Simulation summary

Calculations on Sb₂Te₃(0001) [R3̄m] covered by Rb₂HgO₂(110) [I4/mmm] with r2SCAN+rVV10 with HSE06 band edges yield a VBM of Rb₂HgO₂ relative to Sb₂Te₃ of -0.669 eV and a CBM of Rb₂HgO₂ relative to Sb₂Te₃ of 2.51 eV.
With r2SCAN+rVV10, we obtain for MgSiAs₂(110) [I4̄2d]/SrZnO₂(101) [Pnma] a separation work of 0.808 J/m², a minimum distance across the interface d_min of 1.97 angstrom and an interface dipole of 1.55 eV.